Calculated properties

* W (110), bare, reaction [C4H9S]* + WF6 → F* + [C4H9S]WF5* at a full inhibitor layer of butanethiol (bound by BuSH → C4H9S* + ½ H2; 6.1 per nm²), 1.48 nm² cell, gas at 10 Pa: transition-state theory on r²SCAN+rVV10 (remark: not checked against measurements; a higher saddle may lie on the way; an inhibitor lifts off the surface, over an unknown barrier; from a constrained structure, not a true saddle; includes a rearrangement of the surface; the adsorbed precursor is ionized, so this holds only at about one per cell; the product can fall back, so it assumes a further step that takes 1 s; the top may be a constrained point on the way into the layer; with estimated vibrations) log10 of the site-normalised net rate (s⁻¹) at 250 °C, parallel reactions not considered -12.9, log10 of the site-normalised net rate (s⁻¹) at 400 °C, parallel reactions not considered -13.1, log10 of the site-normalised net rate (s⁻¹) at 550 °C, parallel reactions not considered -13.3
* a-HfO2 slab with 6.7 surface OH per nm², reaction O-H* + HfCp(NMe2)3 → O-Hf(C5H5)(NMe2)2* + HNMe2 (HfCp(NMe2)3 = (cyclopentadienyl)tris(dimethylamido)hafnium) at a full inhibitor layer of 1-hexyne (bound by BuCCH + OH* → C6H9* + H2O; 5.0 per nm²), 1.19 nm² cell, gas at 10 Pa: transition-state theory on rev-vdW-DF2//r²SCAN+rVV10 (remark: not checked against measurements; from a constrained structure, not a true saddle; one patch of a glass that a learned potential made; the final products' energy is unknown; with estimated vibrations) log10 of the site-normalised net rate (s⁻¹) at 150 °C, parallel reactions not considered -95.2, log10 of the site-normalised net rate (s⁻¹) at 250 °C, parallel reactions not considered -78.4, log10 of the site-normalised net rate (s⁻¹) at 350 °C, parallel reactions not considered -67.0